{"compound": "C3Pb3Si2", "system": "neutral carbon vacancy (site 2 of 3) in a sheet, 32-site supercell", "method": "GGA-PBE", "remark": "doubtful", "D(E) averaged from about 0.4 eV below to about 0.4 eV above E_F [states/eV per atom]": 0.268}
{"compound": "C2Ge3Si5", "space_group": "No. 8", "system": "boron on the carbon site (site 1 of 2), 1-in-6 replacement", "method": "DFT-LDA", "D(E) averaged from about 0.4 eV below to about 0.4 eV above E_F [states/eV per atom]": 0.126}
{"compound": "Al5Zn2", "space_group": "No. 12", "method": "DFT-LDA", "D(E) averaged from about 0.4 eV below to about 0.4 eV above E_F [states/eV per atom]": 0.379}
{"compound": "TaW3Se8", "space_group": "Pmm2", "method": "GFN1-xTB (tight binding)", "D(E) averaged from about 0.4 eV below to about 0.4 eV above E_F [states/eV per atom]": 0.288, "Voigt–Reuss–Hill shear modulus [GPa]": 36.10, "E_VRH [GPa]": 89.21}
{"compound": "Sn3Ge2Si", "space_group": "P3m1", "system": "N substituting for Si, 1 in 4", "method": "GGA-PBEsol", "D(E) averaged from about 0.4 eV below to about 0.4 eV above E_F [states/eV per atom]": 0.188}
{"compound": "body-centered cubic Au", "method": "r²SCAN", "D(E) averaged from about 0.4 eV below to about 0.4 eV above E_F [states/eV per atom]": 0.259}
{"compound": "MoN2W", "space_group": "No. 156", "method": "GGA-PBE", "D(E) averaged from about 0.4 eV below to about 0.4 eV above E_F [states/eV per atom]": 0.401}
{"compound": "C3GeSi8", "space_group": "No. 156", "system": "neutral carbon vacancy (site 2 of 3), 36-site supercell", "method": "PBE+D3", "D(E) averaged from about 0.4 eV below to about 0.4 eV above E_F [states/eV per atom]": 0.160}
{"compound": "NbSnPtSe6", "system": "sheet", "method": "GGA-PBEsol", "D(E) averaged from about 0.4 eV below to about 0.4 eV above E_F [states/eV per atom]": 0.383}
{"compound": "CoNiSi4", "space_group": "No. 166", "system": "neutral cobalt self-interstitial, 24-site supercell", "method": "GGA-PBEsol", "D(E) averaged from about 0.4 eV below to about 0.4 eV above E_F [states/eV per atom]": 0.219}
{"compound": "FeCo5", "space_group": "P-6m2", "method": "RPBE", "D(E) averaged from about 0.4 eV below to about 0.4 eV above E_F [states/eV per atom]": 1.053, "electron spin polarization in an energy window around E_F [%]": -67.03, "highest spin moment of any atom [μ_B]": 2.567}
{"compound": "C15 NbCr2", "space_group": "Fd-3m", "method": "GGA-PBEsol", "remark": "doubtful", "D(E) averaged from about 0.4 eV below to about 0.4 eV above E_F [states/eV per atom]": 1.017}
{"compound": "B8ScY3", "space_group": "No. 191", "method": "DFT-LDA", "D(E) averaged from about 0.4 eV below to about 0.4 eV above E_F [states/eV per atom]": 0.345}
{"compound": "Ir3Ni2RuSi3", "space_group": "No. 156", "system": "silver on the iridium site (next to 3 Ni, 1 Ru and 6 Si), 1-in-12 replacement", "method": "DFT-LDA", "D(E) averaged from about 0.4 eV below to about 0.4 eV above E_F [states/eV per atom]": 0.689}
{"compound": "GePt3Si", "space_group": "No. 63", "method": "r²SCAN", "D(E) averaged from about 0.4 eV below to about 0.4 eV above E_F [states/eV per atom]": 0.347}
{"compound": "Al2CoRu", "space_group": "No. 166", "system": "palladium on the cobalt site, 1-in-8 replacement", "method": "DFT-LDA", "D(E) averaged from about 0.4 eV below to about 0.4 eV above E_F [states/eV per atom]": 0.584}
{"compound": "α-Sn", "space_group": "No. 227", "system": "neutral oxygen interstitial defect, 32-site supercell", "method": "r²SCAN", "D(E) averaged from about 0.4 eV below to about 0.4 eV above E_F [states/eV per atom]": 0.052}
{"compound": "Co2CuAg", "space_group": "P-6m2", "method": "AM05", "D(E) averaged from about 0.4 eV below to about 0.4 eV above E_F [states/eV per atom]": 1.133, "electron spin polarization in an energy window around E_F [%]": -69.92, "highest spin moment of any atom [μ_B]": 1.719}
{"compound": "A15 GaV3", "space_group": "No. 223", "method": "r²SCAN", "remark": "doubtful", "D(E) averaged from about 0.4 eV below to about 0.4 eV above E_F [states/eV per atom]": 1.182, "electron spin polarization in an energy window around E_F [%]": -22.65}
{"compound": "Co2FeNi", "space_group": "No. 123", "system": "zinc on the iron site, doped with 25% zinc", "method": "WC", "D(E) averaged from about 0.4 eV below to about 0.4 eV above E_F [states/eV per atom]": 1.103, "electron spin polarization in an energy window around E_F [%]": -44.96, "net spin magnetisation per cell [μ_B]": 21.86, "highest spin moment of any atom [μ_B]": 2.555}
{"compound": "Cr2CuSe4", "space_group": "No. 141", "system": "zinc on the copper site, 1-in-4 replacement", "method": "MS2", "D(E) averaged from about 0.4 eV below to about 0.4 eV above E_F [states/eV per atom]": 0.275, "electron spin polarization in an energy window around E_F [%]": 51.11, "net spin magnetisation per cell [μ_B]": 21.91, "highest spin moment of any atom [μ_B]": 2.897}
{"compound": "Ga4N2PAs", "space_group": "P3m1", "system": "neutral Ga-on-P antisite, 32-atom cell", "method": "PBE+D3(BJ)", "D(E) averaged from about 0.4 eV below to about 0.4 eV above E_F [states/eV per atom]": 0.120}
{"compound": "PtAu", "space_group": "P-6m2", "method": "GGA-PBE", "D(E) averaged from about 0.4 eV below to about 0.4 eV above E_F [states/eV per atom]": 0.562}
{"compound": "CoMnSb4", "space_group": "No. 10", "system": "copper on the cobalt site, 1-in-4 replacement", "method": "GGA-PBE", "D(E) averaged from about 0.4 eV below to about 0.4 eV above E_F [states/eV per atom]": 0.547, "electron spin polarization in an energy window around E_F [%]": -29.66, "net spin magnetisation per cell [μ_B]": 7.639, "highest spin moment of any atom [μ_B]": 2.391}